First-principles data

According to r2SCAN+rVV10, CdZnCl4 (P21/m) has an E_form of -1.41 eV atom⁻¹.